(0001)-oriented wurtzite Ga₀.₆₇Sc₀.₃₃N between shorted (110)-oriented tantalum electrodes, 8 cation planes thick, ordered alloy with zigzag chains of the rarer cation, bcc Ta strained to fit the film, single domain, at the interface that the polarization points toward / r2SCAN+rVV10 (remark: not checked against measurements; the electrode is strained by up to 6.4%; an interface reacted; the film reconstructed here) / areal density of contacts from the film's Sc to the electrode's Ta: 14.1 per nm² / shortest length of contacts from the film's Sc to the electrode's Ta: 2.92 Å / mean length of contacts from the film's Sc to the electrode's Ta: 3.27 Å